Calculations on tetragonal BaTiO3 (at 4 GPa) with PW91 yield an enthalpy relative to the Pm-3m phase of -4.48 meV atom⁻¹.
With PET-OMat-S (machine-learned potential), we obtain for cubic BaZrO3 (8 GPa, relaxed from P4mm) an enthalpy relative to the Pm-3m phase of 0.00 meV atom⁻¹.